Simulation summary

| formula | space group | system | functional | result |
|---|---|---|---|---|
| LaSn2 | Cmmm | (110) surface, ending in Sn over La and, on the other side, ending in Sn over Sn and La | DFT (r2SCAN) | averaged surface energy E_surf 0.81 J m⁻²; average of the principal surface stresses (mean of both faces, tension positive) 1.2 N/m |
| (001)-oriented SrCu9Sn4 surface | I4/mcm, no. 140 | terminated by Sr over 2 Cu and, on the other side, terminated by 2 Cu over 2 Sn | DFT (r2SCAN) | averaged surface energy E_surf 0.92 J m⁻²; average of the principal surface stresses (mean of both faces, tension positive) 0.4 N/m |
| (11-20)-oriented SnBi3 surface | R-3m, no. 166 | terminated by 2 Bi over SnBi and, on the other side, terminated by SnBi over 2 Bi | r2SCAN+rVV10 | averaged surface energy E_surf 0.56 J m⁻²; average of the principal surface stresses (mean of both faces, tension positive) 0.6 N/m |
| (001)-oriented Hf2MnCo surface | P4/mmm, no. 123 | terminated by Hf over Mn and, on the other side, terminated by Co over Hf | DFT (r2SCAN) | averaged surface energy E_surf 2.39 J m⁻²; average of the principal surface stresses (mean of both faces, tension positive) -0.5 N/m |
| Ag2In2Se3S | C2 | (001) surface, ending in Se over In and, on the other side, ending in Ag over Se | r2SCAN+rVV10 | averaged surface energy E_surf 0.49 J m⁻²; average of the principal surface stresses (mean of both faces, tension positive) 0.1 N/m |
| (0001)-oriented 6R-TaSe2 surface | - | terminated by Se over Ta, Se and Se and, on the other side, terminated by Se over Ta | r2SCAN+rVV10 | averaged surface energy E_surf 0.21 J m⁻²; cleavage energy 26.2 meV/Å²; average of the principal surface stresses (mean of both faces, tension positive) -0.1 N/m |
| (101)-oriented V6MoMn surface | P4/mmm, no. 123 | terminated by a half-occupied layer of V over 2 V and MoMn | DFT (r2SCAN) | averaged surface energy E_surf 2.73 J m⁻²; average of the principal surface stresses (mean of both faces, tension positive) 0.7 N/m |
| (10-11)-oriented CaYPd4In2 surface | P-6m2, no. 187 | terminated by a half-occupied layer of In over Ca and, on the other side, terminated by a half-occupied layer of In over Y | DFT (r2SCAN) | averaged surface energy E_surf 1.20 J m⁻²; average of the principal surface stresses (mean of both faces, tension positive) 1.0 N/m |
| (001)-oriented Zr3NiO surface | Cmcm, no. 63 | terminated by O over Zr and, on the other side, terminated by Zr over ZrNi | DFT (r2SCAN) | averaged surface energy E_surf 1.86 J m⁻²; average of the principal surface stresses (mean of both faces, tension positive) 0.0 N/m |
| (100)-oriented HgCd4O5 surface | I4/m, no. 87 | terminated by HgO over CdO and, on the other side, terminated by CdO over CdO and CdO | DFT (r2SCAN) | averaged surface energy E_surf 0.90 J m⁻²; average of the principal surface stresses (mean of both faces, tension positive) 1.8 N/m |
| (110)-oriented L12 VRh3 surface | - | terminated by VRh over 2 Rh and, on the other side, terminated by 2 Rh over VRh | DFT (r2SCAN) | averaged surface energy E_surf 2.75 J m⁻²; average of the principal surface stresses (mean of both faces, tension positive) 2.0 N/m |
| (11-20)-oriented In7S10 surface | R32, no. 155 | terminated by 2 S over 2 In and, on the other side, terminated by S over 2 S | r2SCAN+rVV10 | averaged surface energy E_surf 0.35 J m⁻²; average of the principal surface stresses (mean of both faces, tension positive) 0.2 N/m |
| (0001)-oriented CaC6 surface | R-3m, no. 166 | terminated by Ca over 6 C and, on the other side, terminated by 6 C over Ca | DFT (r2SCAN) | averaged surface energy E_surf 0.42 J m⁻²; average of the principal surface stresses (mean of both faces, tension positive) 2.3 N/m |
| (11-20)-oriented Ca2Ni12P7 surface | P-6, no. 174 | terminated by Ni over CaP (out of Ca2P), Ni and NiP and, on the other side, terminated by Ca (out of Ca2P) over NiP and P | DFT (r2SCAN) | averaged surface energy E_surf 1.39 J m⁻²; average of the principal surface stresses (mean of both faces, tension positive) 1.0 N/m |
| (100)-oriented Sc6Al2N surface | Fm-3m, no. 225 | terminated by Sc2Al2 over Sc4N and, on the other side, terminated by Sc4N over Sc2Al2 | DFT (r2SCAN) | averaged surface energy E_surf 1.35 J m⁻²; average of the principal surface stresses (mean of both faces, tension positive) 1.3 N/m |
| (101)-oriented SrPdGe2Si surface | I4mm, no. 107 | terminated by a half-occupied layer of Sr over Ge and, on the other side, terminated by a half-occupied layer of Sr over Ge and Si | DFT (r2SCAN) | averaged surface energy E_surf 0.92 J m⁻²; average of the principal surface stresses (mean of both faces, tension positive) 1.1 N/m |